Simulation summary

GGA-PBEsol gives HfWO5 (Pm, monoclinic) a ⟨d⟩ from the Hf site to its 5 NNs of 2.040 angstrom.